crystal; space group; case; theory; remark; result
YbAu2(110) surface; I4/mmm; 7.8 Å thick film; PBEsol; doubtful; average DOS within approximately ±0.2 eV of the Fermi level 4.640 states/eV per atom
Pd3Au(100) surface; I4/mmm; 7.9 Å thick film; v2-sregTM; -; work function φ 5.23 eV